DFT results

ordered Mg₀.₅Cd₀.₅Si₀.₅Ge₀.₅O₃ (#146), +2.25% biaxial strain parallel to (0001), zero out-of-plane strain by DFT (PBE) → energy relative to the unstrained structure 14.31 meV/atom, average in-plane stress (tensile positive) 9.766 GPa
ordered Ge₁.₅Si₁.₅N₄ (#174), [0001] axis strained uniaxially by +2% by DFT (PBEsol) (remark: doubtful) → energy relative to the unstrained structure 5.770 meV/atom
ordered Si₀.₅Ge₀.₅ (#8), [010] axis strained uniaxially by +0.8% by SevenNet-0 (machine-learned potential) → energy relative to the unstrained structure 0.359 meV/atom, axial stress under uniaxial loading (tensile positive) 0.667 GPa
ordered Cd₀.₄Zn₀.₆S (#160), (0001)-plane biaxial strain: +2.4% by Stillinger-Weber (force field) → energy relative to the unstrained structure 11.91 meV/atom, average in-plane stress (tensile positive) 3.587 GPa
beta-Sn, +1% biaxial strain parallel to (110), zero out-of-plane strain by PET-OMat-S (machine-learned potential) → energy relative to the unstrained structure 1.752 meV/atom, average in-plane stress (tensile positive) 0.948 GPa
wurtzite AlSb (P63mc), -1.2% biaxial strain in the (0001) plane by MACE-MPA-0 (machine-learned potential) → energy relative to the unstrained structure 2.864 meV/atom, average in-plane stress (tensile positive) -1.295 GPa
ordered KAgSe₀.₅Te₀.₅ (#99), (001)-plane biaxial strain: +1% by PET-OMat-S (machine-learned potential) → energy relative to the unstrained structure 0.734 meV/atom, average in-plane stress (tensile positive) 0.395 GPa
ordered Ge₀.₅SiSn₀.₅C (#44), [010] axis strained uniaxially by +0.5% by MACE-MPA-0 (machine-learned potential) → energy relative to the unstrained structure 0.132 meV/atom, axial stress under uniaxial loading (tensile positive) 0.555 GPa
FeCoPtNi (#47), [001] axis strained uniaxially by -0.8% by EAM (force field) → energy relative to the unstrained structure 0.162 meV/atom, axial stress under uniaxial loading (tensile positive) -0.529 GPa
ordered Sn₀.₅Ge₀.₅Se, freestanding sheet, in-plane uniaxial ε = +3.2%, ⊥ shortest lattice translation by DFT (PBEsol) → energy relative to the unstrained structure 2.271 meV/atom, 2D uniaxial stress σ (positive in tension) 0.543 N/m
ordered HgTe₀.₇₅Se₀.₂₅ (#215), [110] axis strained uniaxially by +1.6% by PET-OMAD-S (machine-learned potential) → energy relative to the unstrained structure 0.638 meV/atom, axial stress under uniaxial loading (tensile positive) 0.449 GPa
spinel MgSc₂S₄, +3% biaxial strain parallel to (001), zero out-of-plane strain by DFT (PBEsol) → energy relative to the unstrained structure 17.52 meV/atom, average in-plane stress (tensile positive) 4.301 GPa
MgYAuPb (F-43m), -1% biaxial strain in the (001) plane by MS2 (remark: doubtful) → energy relative to the unstrained structure 0.752 meV/atom
ScIn₂N₃ (#36), [001] axis strained uniaxially by +1% by MACE-MPA-0 (machine-learned potential) → energy relative to the unstrained structure 0.600 meV/atom, axial stress under uniaxial loading (tensile positive) 1.240 GPa
ordered InAl₀.₅Ga₀.₅O₃ (#8), +1.5% biaxial strain parallel to (001), zero out-of-plane strain by DFT (PBEsol) → energy relative to the unstrained structure 5.277 meV/atom, average in-plane stress (tensile positive) 4.918 GPa
CoNi₄Si₁₀ (#166), [0001] axis strained uniaxially by -2.25% by GFN1-xTB (tight binding) → energy relative to the unstrained structure 1.972 meV/atom, axial stress under uniaxial loading (tensile positive) -1.997 GPa
ordered NiPtGe₀.₅Si₁.₅ (#6), [010] axis strained uniaxially by -0.8% by MACE-MPA-0 (machine-learned potential) → energy relative to the unstrained structure 0.256 meV/atom, axial stress under uniaxial loading (tensile positive) -0.721 GPa
CdAs₂O₆ (#162), (0001)-plane biaxial strain: +2% by PET-OMAD-S (machine-learned potential) → energy relative to the unstrained structure 10.48 meV/atom, average in-plane stress (tensile positive) 7.289 GPa
ordered BaZr₀.₅Ti₀.₅O₃ (#25), (001)-plane biaxial strain: -0.75% by rigid-ion Morse (force field) (remark: doubtful) → energy relative to the unstrained structure 1.720 meV/atom, average in-plane stress (tensile positive) -2.700 GPa
ordered WS₀.₇₅Se₁.₂₅ (#156), (0001)-plane biaxial strain: +2% by PBE+D3(BJ) → energy relative to the unstrained structure 11.36 meV/atom, average in-plane stress (tensile positive) 4.828 GPa
GaBP₂ (#160), [0001] axis strained uniaxially by -1% by rSCAN → energy relative to the unstrained structure 1.476 meV/atom, axial stress under uniaxial loading (tensile positive) -2.815 GPa
C, freestanding sheet, biaxial in-plane strain ε = +3% by GFN1-xTB (tight binding) → energy relative to the unstrained structure 64.94 meV/atom, mean normal membrane stress (tension positive) 12.35 N/m
ordered Mg₀.₁Cd₀.₁Zn₀.₈O (#156), [11̄00] axis strained uniaxially by +2% by DFT (PBEsol) → energy relative to the unstrained structure 1.598 meV/atom, axial stress under uniaxial loading (tensile positive) 2.182 GPa
TiSiC₂ (#160), +1.6% strain along [112̄0], no Poisson relaxation by MACE-MPA-0 (machine-learned potential) → energy relative to the unstrained structure 2.635 meV/atom, axial stress under uniaxial loading (tensile positive) 4.437 GPa
tetragonal WO3 (P4/ncc), +3% uniaxial strain along [110], other dimensions held by DFT (PBEsol) → energy relative to the unstrained structure 12.26 meV/atom, axial stress under uniaxial loading (tensile positive) 9.852 GPa
ordered Ba₀.₅Sr₀.₅TiO₃ (#25), +2.25% strain along [100], no Poisson relaxation by vdW-DF-cx → energy relative to the unstrained structure 5.849 meV/atom, axial stress under uniaxial loading (tensile positive) 6.498 GPa
Nd₂NiO₄ (#139), (110)-plane biaxial strain: -2% by rigid-ion Morse (force field) → energy relative to the unstrained structure 9.802 meV/atom, average in-plane stress (tensile positive) -5.803 GPa
TiWO5 (Pmn21), -2.4% biaxial strain in the (001) plane by r2SCAN meta-GGA → energy relative to the unstrained structure 15.38 meV/atom, average in-plane stress (tensile positive) -7.826 GPa
WTiO₄ (#65), (010)-plane biaxial strain: -1% by PET-OMat-S (machine-learned potential) (remark: doubtful: it relaxed to a cell whose proportions differ from the given one's by over 8%) → energy relative to the unstrained structure 3.283 meV/atom, average in-plane stress (tensile positive) -4.779 GPa
C40 CrSi₂ (#180), [0001] axis strained uniaxially by +1% by DFT (PBEsol) → energy relative to the unstrained structure 1.341 meV/atom, axial stress under uniaxial loading (tensile positive) 3.748 GPa
Ti₂MoFe (#10), [001] axis strained uniaxially by -2% by MACE-MPA-0 (machine-learned potential) → energy relative to the unstrained structure 2.686 meV/atom, axial stress under uniaxial loading (tensile positive) -2.952 GPa
ordered In₀.₅Ga₀.₅P₀.₅As₀.₅ (#8), (001)-plane biaxial strain: -1.5% by PET-OMat-S (machine-learned potential) → energy relative to the unstrained structure 3.736 meV/atom, average in-plane stress (tensile positive) -1.615 GPa